Calculated properties

compound  space group  method  result
tetragonal Na3CoO2  P42/mnm, no. 136  DFT-HSE06  computed smallest direct gap 2.68 eV
trigonal HgAlTeBr  P3m1, no. 156  r2SCAN+rVV10  mh* (ab plane) 1.2 mₑ; hole effective mass along the c axis 1.1 mₑ